{"compound": "orthorhombic In5GaAl2As8", "space_group": "Amm2", "method": "DFT (r2SCAN)", "volume [Å³ per atom]": 26}
{"compound": "tetragonal Mg4MnPd5", "space_group": "P4/mmm", "method": "DFT (PBEsol)", "remark": "not the ground state", "volume [Å³ per atom]": 15}
{"compound": "monoclinic HfTi2TaS2Te5Se", "space_group": "Pm", "method": "rVV10", "volume [Å³ per atom]": 27}
{"compound": "monoclinic Y6Ag4AlGa", "space_group": "C2/m", "method": "PET-OMAD-S (machine-learned potential)", "volume [Å³ per atom]": 23}
{"compound": "BiMoN3", "space_group": "C2/c", "method": "DFT (r2SCAN)", "volume [Å³ per atom]": 17}
{"compound": "orthorhombic HfTiNiSi2", "space_group": "Pmc2_1", "method": "hybrid DFT (HSE06)", "volume [Å³ per atom]": 15}
{"compound": "orthorhombic Cd3STe2", "space_group": "Imm2", "method": "hybrid DFT (HSE06)", "volume [Å³ per atom]": 32}
{"compound": "orthorhombic ZrMnZn2Cu2", "space_group": "Imm2", "method": "DFT-LDA", "volume [Å³ per atom]": 13}
{"compound": "Mg2CdHg5S8", "space_group": "I-42m", "method": "PET-MAD-S 1.6 (machine-learned potential)", "volume [Å³ per atom]": 25}
{"compound": "monoclinic LiMgCdScTe4", "space_group": "C2", "method": "DFT (PBEsol)", "volume [Å³ per atom]": 33}
{"compound": "AuCuIn", "space_group": "I4mm", "method": "DFT (PBEsol)", "volume [Å³ per atom]": 17}
{"compound": "Hf4AlGeB2", "space_group": "Amm2", "method": "DFT (PBEsol)", "volume [Å³ per atom]": 17}
{"compound": "CaAg2SiS4", "space_group": "I222", "method": "PET-OMAD-S (machine-learned potential)", "volume [Å³ per atom]": 20}
{"compound": "monoclinic Mo6C5", "space_group": "C2/m", "method": "PET-MAD-S 1.6 (machine-learned potential)", "volume [Å³ per atom]": 11}
{"compound": "orthorhombic Ti3W", "space_group": "Cmcm", "method": "EAM (force field)", "volume [Å³ per atom]": 17}
{"compound": "tetragonal HfSnO4", "space_group": "I4_1/amd", "method": "hybrid DFT (HSE06)", "volume [Å³ per atom]": 13}